DFT results

At the ωB97X-D3(BJ) level, gaseous Se(SiH3)⁻ (singlet, anion of: (silyl)selenium) shows a Se-Si distance of 2.184 Å.